Calculated properties

| Compound | Symmetry | System | Method | Remark | Substitution energy [eV] |
|---|---|---|---|---|---|
| HfNb3V2N6 | P3m1 | Ti substituting for Hf, 1 in 4 | r²SCAN+SOC | doubtful: it includes the strain energy of another functional's geometry | -0.48 |